Calculations on K$_2$AgSbO$_4$ in No. 82 ((001) in-plane biaxial strain of +2%) with AM05 yield a calculated minimum direct band gap of 0.916 eV.
Calculations on Sc$_2$AlN$_3$ in No. 164 ((0001) in-plane biaxial strain of -0.5%) with GW (G₀W₀@HSE06) yield a calculated minimum direct band gap of 3.350 eV.
With HSE06 hybrid DFT, we obtain for Na$_2$AlGaSe$_4$ in No. 121 a calculated minimum direct band gap of 3.268 eV.
With HSE06 hybrid DFT, we obtain for SiGeO$_4$ in No. 119 a calculated minimum direct band gap of 6.370 eV.